Compound; System; Method; Remark; Quadrupole coupling eQVzz/h of ⁷⁵As [MHz]; Field-gradient asymmetry η; Net spin on the atom (in its Voronoi cell) [electrons]; Net s spin on the atom (in its PAW sphere) [electrons]; Net p spin on the atom (in its PAW sphere) [electrons]
GaAs; (S(As) + V(Ga)) complex, charge 0, spin 1, about Cs symmetry, nucleus: As with 4 Ga at 2.45 to 2.48 Å, 4.11 Å from the atom with the most spin, mean of 2 alike; HSE06 hybrid DFT; the ground state is unsure; 16.3; 0.42; 0.042; 0.002; 0.023